{"formula": "bare GaSb(110)", "case": "recoil ejection of Sb from the surface, kick along the outward normal to the Sb atom, which has 3 Sb-Ga bonds to the surface and is outermost, 1.58 nm² cell at 0 K", "xc": "r2SCAN molecular dynamics", "remark": "not checked against measurements", "residual outward Ek of escaped Sb (est., E_recoil = 7.927 eV) [eV]": 0.56, "residual outward Ek of escaped Sb (est., E_recoil = 8.382 eV) [eV]": 1.35, "residual outward Ek of escaped Sb (est., E_recoil = 9.371 eV) [eV]": 2.78}
{"formula": "Ir", "sg": "Fm-3m, cubic", "case": "adsorbed atomic O on the (111) surface, unreconstructed, with the B step (close-packed, with a triangular microfacet), on the vicinal (332) surface with terraces 12.5 Å wide, one O per 8.1 Å of step", "xc": "RPBE on rescaled PBEsol geometries", "remark": "the same calculation in r2SCAN+rVV10 missed its lab check", "terrace-to-step segregation energy (lowest-energy site on each, positive for enrichment at steps) [eV]": 0.71, "change in step formation energy per unit length when O moves from a terrace site to a step site [meV/Å]": -86, "log10 of the step-to-terrace site occupancy ratio (most stable site of each, dilute Boltzmann estimate at 25 °C)": 12.1, "log10 of the step-to-terrace site occupancy ratio (most stable site of each, dilute Boltzmann estimate at 200 °C)": 7.6, "log10 of the step-to-terrace site occupancy ratio (most stable site of each, dilute Boltzmann estimate at 400 °C)": 5.3}
{"formula": "hydroxylated monoclinic ZrO2(001) with 7.5 bridging OH/nm²", "case": "reaction O-H* + Ta(NtBu)(NEt2)3 → O-Ta(NtBu)(NEt2)2* + HNEt2 (first ligand exchange), 1.07 nm² cell", "xc": "RPBE//r2SCAN+rVV10", "remark": "not checked against measurements", "precursor-state adsorption energy before reaction (negative = bound) [eV]": 1.08, "reaction energy from separated reactants to separated products [eV]": 0.29, "ΔE_rxn from the separated reactants to the separated products, at the most favourable site found [eV]": 0.43, "energy of the adsorbed products relative to the separated reactants, before desorption [eV]": 1.51, "E_des (product) [eV]": -1.22}
{"formula": "bixbyite In2O3", "sg": "Ia-3, cubic", "case": "La_In, C2-symmetric In site, charge +2, no free-carrier scattering", "xc": "r2SCAN + T-matrix and Boltzmann transport", "remark": "this method missed its lab check on dopants that give free carriers; the defect's scattering is probably a little low; rough, as an atom is too loosely held to be harmonic", "defect density threshold for 10% suppression of κph at room temperature [per cm³]": 6.8e+18, "defect density threshold for 50% suppression of κph at room temperature [per cm³]": 1.3e+20}
{"formula": "zircon (ZrSiO4)", "case": "Li_Si", "xc": "DD-RSH-CAM", "q_min (lowest stable charge state) [e]": -3}
{"formula": "clean Ru(0001) surface", "case": "band of the C-O stretch of CO bonded to W (the lower in wavenumber of 2 such; 2 modes per cell) at the reacting site after the step W(CO)6 → W(CO)5* + CO*, 1.0 nm² cell", "xc": "rev-vdW-DF2", "remark": "not checked against measurements; the product may have lower forms", "out-of-plane IR intensity per cell [km/mol]": 10}
{"formula": "reaction SiH3CH3* → CH3* + SiH3* on Ru/Si-terminated CsCl-type RuSi(110) precovered with 6.2 CO per nm²", "case": "0.97 nm² cell", "xc": "harmonic transition-state theory on r2SCAN+rVV10//rev-vdW-DF2", "remark": "the same calculation in rev-vdW-DF2 missed its lab check on clean surfaces' barriers; the surface itself rearranges", "300 °C reverse rate constant per site at unit coverages, log10(k/s⁻¹)": -0.2, "log10 of the reactive uptake coefficient at 300 °C, excluding site blocking by the layer": -6.8}
{"formula": "TiSi2(C54)(001), rearranged from the bare surface, at 5.1 adsorbed Br per nm²", "case": "1.57 nm² cell", "xc": "r2SCAN+rVV10", "remark": "a rebuilt layer, which a real surface needn't reach; from a provisional projection", "mean ICOHP per Br-Ti bond, added Br with 1 Ti neighbors [eV]": -4.18, "mean BO(Br–Ti) by ICOBI, added Br bonded to 1 Ti": 0.89}
{"formula": "Ta2Si", "sg": "I4/mcm", "case": "free-standing 0.45 nm diameter [100] nanowire, 6 atoms per repeat, as Ta4Si2, 300 K, current along the wire", "xc": "PBEsol + non-self-consistent spin-orbit coupling on rescaled r2SCAN geometries", "remark": "not checked against measurements", "ballistic conductance [G₀]": 2.11, "conductance per unit cross-section in the ballistic limit [×10¹⁵ S/m²]": 1.06, "ballistic conductance per unit area relative to bulk": 4.12, "σ/σ_bulk (same constant τ)": 4.57}
{"formula": "amorphous oxide of In and Zn in the atomic ratio 1:3", "case": "O atom (bonded to 2 In and 1 Zn; 3.25 Å from the defect) at an O vacancy holding two H (charge 0; as two H on metals; the missing O was bonded to 3 In and 1 Zn; nearest metals In at 1.7 Å, Zn at 2.3 Å, In at 2.4 Å, In at 2.7 Å and In at 3.6 Å)", "xc": "HSE06 on r2SCAN geometries", "remark": "such values missed their lab check; a learned potential made the glass", "¹⁷O quadrupole coupling C_Q (eQV_zz/h) [MHz]": 5.09}
{"formula": "Si3Ge (P-4m2) with As on 1.04% of the Si sites (3.8×10²⁰ cm⁻³)", "case": "ordered alloy, periodic array of neutral dopants, site beside 2 Si and 2 Ge, at the undoped r2SCAN lattice, site symmetry mm2, no spin-orbit coupling", "xc": "LAK on r2SCAN geometries", "remark": "not checked against measurements; another form is close in energy, and other methods may prefer it", "EF relative to the CB edge (undoped host, rigid bands, equal number of added electrons) [eV]": 0.268, "D(EF) for rigid bands of the pure host at matched electron density [per eV per cm³]": 3.2e+21}
{"formula": "wurtzite ZnO", "case": "nearest-neighbor S_O–Ag_Zn pair, charge 0, spin 1/2, about C3v symmetry, nucleus: O with 3 Zn at 1.93 to 1.95 Å and 1 Ag at 2.19 Å, 2.19 Å from the atom with the most spin, mean of 3 alike", "xc": "PBEsol on HSE06 geometries", "isotropic ¹⁷O HFCC [MHz]": -10.7, "¹⁷O anisotropic HFCC A_aniso (A∥ = A_iso + 2A_aniso) [MHz]": -12.5, "e²qQ/h for ¹⁷O [MHz]": 0.77, "atomic spin population (Voronoi partitioning) [electrons]": 0.077}
{"formula": "2H-WSe2 (P63/mmc) with Cl on 1.56% of the Se sites (5.0×10²⁰ cm⁻³)", "case": "bulk layered crystal, periodic array of neutral dopants, at the undoped r2SCAN+rVV10 lattice, no spin-orbit coupling", "xc": "LAK on r2SCAN+rVV10 geometries", "remark": "not checked against measurements", "computed undoped host band gap [eV]": 1.201}
{"formula": "aqueous [Rh(C2H8N2)(H2O)4]³⁺", "case": "octahedral, singlet, ligand bound by 2 amine N; ligand, in any protonation state: ethylenediamine", "xc": "B3LYP-D4/C-PCM with no outer waters", "Rh–N_amine bond distance [Å]": 2.031, "shortest bond distance between rhodium and an aqua ligand [Å]": 2.054, "max. rhodium–water bond length r(Rh–Ow) [Å]": 2.107}
{"formula": "an extra Na atom in amorphous HfAl2O5", "case": "charge +1, Fermi level at mid-gap, mean over cells' lowest sites", "xc": "DD-PBE0 on r2SCAN geometries", "remark": "not checked against measurements; a learned potential made the glass; the glass settled further in some cells", "E_sol (ref. free Na atom) [eV]": -2.89}
{"formula": "SiH2Cl2* → SiHCl2* + H* elementary reaction on Si-terminated IrSi ((011) facet, axes b < a < c) with an F precoverage of 10.2 per nm²", "case": "1.57 nm² cell", "xc": "optB88-vdW//rev-vdW-DF2", "remark": "the same calculation in rev-vdW-DF2 missed its lab check on clean surfaces' barriers; the layer has a lower arrangement that the search missed; the surface itself rearranges; counts from the reactant's rearranged layer; the search may have missed a lower arrangement of the layer; may include a further rebuilding of the surface; it binds differently on the clean surface", "coverage-induced shift of the transition-state energy from its clean-surface value, both relative to the gas phase [eV]": 0.72}